- the aqueous equilibrium [Bi(H2O)8]³⁺ + C3H4N2 ⇌ [Bi(C3H4N2)(H2O)7]³⁺ + H2O, ligand, in any protonation state: imidazole: r²SCAN-D4/SMD//B3LYP-D4 with 12 explicit outer waters (remark: the same calculation in ωB97M-V/SMD missed its lab check; the method's mean absolute error on like measurements is 1.9 log units) common logarithm of the equilibrium binding constant at 25 °C 2.2
- reaction [Bi(H2O)8]³⁺ + C2H8N2 ⇌ [Bi(C2H8N2)(H2O)5]³⁺ + 3 H2O in aqueous solution, ligand, in any protonation state: ethylenediamine: PBE0-D3(BJ)/SMD//B3LYP-D4 with no outer waters (remark: the same calculation in ωB97M-V/SMD missed its lab check; the method's mean absolute error on like measurements is 8.8 log units) common logarithm of the equilibrium binding constant at 25 °C 15.4
- aqueous complexation of [Ni(H2O)6]²⁺ by C10H8N2 yielding [Ni(C10H8N2)(H2O)4]²⁺ + 2 H2O, ligand, in any protonation state: 2,2′-bipyridine: PBE0-D3(BJ)/SMD//B3LYP-D4 with no outer waters (remark: the same calculation in ωB97M-V/SMD missed its lab check; the method's mean absolute error on like measurements is 8.8 log units) common logarithm of the equilibrium binding constant at 25 °C 14.1
- reaction of [Pd(H2O)4]²⁺ with NO3⁻ in water to give [Pd(NO3)(H2O)3]⁺ and H2O, ligand, in any protonation state: nitrate: ωB97M-V/SMD//B3LYP-D4 with 12 explicit outer waters (remark: this method missed its lab check; the method's mean absolute error on like measurements is 1.8 log units; a structure keeps a stray imaginary mode) common logarithm of the equilibrium binding constant at 25 °C 1.0, Δ_rG° at 25 °C -5.5 kJ mol⁻¹
- the aqueous equilibrium [ZnCl3(H2O)]⁻ + Cl⁻ ⇌ [ZnCl4]²⁻ + H2O: ωB97M-V/SMD//B3LYP-D4 with 12 explicit outer waters (remark: this method missed its lab check; the method's mean absolute error on like measurements is 1.8 log units) common logarithm of the equilibrium binding constant at 25 °C -1.6, Δ_rG° at 25 °C 9.0 kJ mol⁻¹
- reaction of [Ni(H2O)6]²⁺ with CH3S⁻ in water to give [Ni(CH3S)(H2O)5]⁺ and H2O, ligand, in any protonation state: methanethiolate: PBE0-D3(BJ)/SMD//B3LYP-D4 with no outer waters (remark: the same calculation in ωB97M-V/SMD missed its lab check; the method's mean absolute error on like measurements is 8.8 log units) common logarithm of the equilibrium binding constant at 25 °C 15.0
- ligand exchange reaction [Co(C2H3N3)(H2O)5]²⁺ + C2H3N3 → [Co(C2H3N3)2(H2O)4]²⁺ + H2O in water, ligand, in any protonation state: 1,2,4-triazole: r²SCAN-D4/SMD//B3LYP-D4 with 12 explicit outer waters (remark: the same calculation in ωB97M-V/SMD missed its lab check; the method's mean absolute error on like measurements is 1.9 log units) common logarithm of the equilibrium binding constant at 25 °C 3.6
- the aqueous equilibrium [Au(NH3)(H2O)3]³⁺ + NH3 ⇌ [Au(NH3)2(H2O)2]³⁺ + H2O: ωB97M-V/C-PCM//B3LYP-D4 with no outer waters (remark: the same calculation in ωB97M-V/SMD missed its lab check) common logarithm of the equilibrium binding constant at 25 °C 24.7